formula & space group & case & theory & remark & result \\
\hline
Ga3Al2N2As3 & R3m & - & DFT (r2SCAN) & without LO-TO splitting & maximum zone-center phonon frequency (no LO-TO splitting) 692 cm^-1 \\
Hg$_2$Te$_2$Se$_3$S & Cm, monoclinic & -0.75% (001) biaxial strain & rVV10 & - & E(ε) − E(0) 0.939 meV per atom; mean in-plane stress σ$_∥$ (positive = tensile) -0.727 GPa \\